trigonal Li₂H₆PtO₆ (P3̄), biaxial ε∥ = -2.25%, (0001) plane by QSGW -> computed smallest direct gap 6.578 eV
trigonal ScPbIO₆ (P312) by MACE-MPA-0 (machine-learned potential) -> lowest optical phonon at the zone centre (negative if imaginary) 66.65 cm⁻¹
Sc3As2S (Immm) by PET-MAD-S 1.6 (machine-learned potential) -> volume 19.6 Å³ per atom
FrAu2CuSe2 (C2/m) by DFT (r2SCAN) -> mean distance from the Se site to its 3 nearest neighbours 2.402 Å
monoclinic ZnHg₄SSeTe₃ (Cm), at the lattice parameters of CdHg₄SSeTe₃ by PET-MAD-S 1.6+D3(BJ) (machine-learned potential) -> lowest optical phonon at the zone centre (negative if imaginary) 16.13 cm⁻¹
hexagonal MgPdGa (P6̄m2) by HSE12 -> volume 16.5 Å³ per atom
trigonal BaZrV₂O₈ (P3̄m1) by hybrid DFT (HSE06) -> computed band gap 4.62 eV
rhombohedral BeZn₃STe₃ (R3m) by hybrid DFT (HSE06) -> formation energy -0.63 eV per atom